InGa3Al2P6 [P-4m2], -3% biaxial strain in the (110) plane | revPBE | computed VBM–CBM gap: 1.20 eV
HgPb$_{3}$Te$_{4}$ [R3m], on the lattice of Cd3HgTe4 | DFT-PBE | average nearest-neighbor distance: 2.999 Å | ⟨d⟩ from the Pb site to its 4 NNs: 3.037 Å
GeSi$_{4}$C [P3m1] | DFT-PBEsol | density of states within about 0.2 eV of the Fermi energy: 0.132 states/eV per atom
LiCl [Pm$\bar{3}$m] | DFT-PBE | mass density: 1.994 g/cm3 | average nearest-neighbor distance: 2.841 Å | cell parameter a: 3.280 Å | shortest interatomic distance involving Li: 2.841 Å; vs experiment: LiCl (Fm-3m): density = 2.068 g/cm³ (single crystal, 295 K)
RhRu$_{2}$ [Cmcm], -0.8% uniaxial strain along [100] | DFT-r2SCAN | maximum first-shell Rh–neighbour separation r$_{max}$: 2.734 Å | average lateral strain: 0.194 %
WO$_{3}$ [P4/nmm] | DFT-PBEsol | transverse wave speed c$_{T}$ in a polycrystalline solid: 3.750 km/s | θ$_{D}$ from the mean sound velocity: 516.5 K; vs experiment: WO3 (phase not stated): Debye temperature = 380 K (1 to 55 K, calorimetric, heat capacity)
cubic CdKF$_{3}$ [Pm$\bar{3}$m] | DFT (LDA) (remark: without LO-TO splitting) | maximum zone-center phonon frequency (no LO-TO splitting): 477 cm-1
RbAgO [I4/mmm], on the lattice of CsAgO | DFT-PBEsol (remark: doubtful) | directionally averaged hole effective mass (harmonic mean): 4.086 m_e
Sr2HfTiO6 [P4/mmm], +4.5% biaxial strain in the (110) plane | DFT-PBE | mean atomic volume: 14.1 Å^3/atom
GaAs | DFT-PBE | Poisson's ratio ν$_{H}$ in the Hill approximation: 0.227 | empirically estimated Vickers hardness: 6.119 GPa | v$_{L}$ (polycrystal): 4.764 km/s | transverse wave speed c$_{T}$ in a polycrystalline solid: 2.832 km/s | θ$_{D}$ from the mean sound velocity: 324.7 K; vs experiment: Poisson's ratio = 0.29 (sphalerite), Knoop hardness = 7.35 GPa (cubic, 298 K), longitudinal speed of sound = 5.15 km/s (acoustic velocity for backward Brillouin scattering), transverse speed of sound = 3.35 km/s (single crystal, 300 K, piezoelectrically active shear mode), Debye temperature = 344 K (cubic)
MgCNi$_{3}$ [Pm$\bar{3}$m], -1.6% uniaxial strain along [001] | DFT-PBE | computed VBM–CBM gap: 0.00 eV; vs experiment: unstrained MgCNi3 (perovskite, Pm-3m): band gap = 0 eV (a metal, no gap)
SnCuAg$_{2}$ [Pm] | PET-MAD-S 1.6 (machine-learned potential) | G$_{H}$: 20.71 GPa | isotropic Young's modulus in the Voigt–Reuss–Hill (VRH) scheme: 57.60 GPa
SnGeO2 [Pmn21] | DFT-PBE | directionally averaged hole effective mass (harmonic mean): 0.630 m_e
Sn$_{3}$CuAu$_{2}$ [P$\bar{3}$m1], -0.75% uniaxial strain along [0001] | DFT-PBEsol | cell parameter a: 4.277 Å | cell length c: 15.92 Å | mass density: 10.71 g/cm3 | average nearest-neighbor distance: 2.693 Å | d$_{min}$(Au–first shell): 2.572 Å | maximum first-shell Au–neighbour separation r$_{max}$: 2.842 Å
NbTiGe$_{4}$ [F222], -4.5% biaxial strain in the (001) plane, other dimensions held | DFT-PBEsol | computed VBM–CBM gap: 0.00 eV
hexagonal Na3Sb [P63/mmc], +1% uniaxial strain along [1-100] | DFT-PBEsol | lowest zone-center optical phonon frequency (negative if imaginary): 44.78 cm-1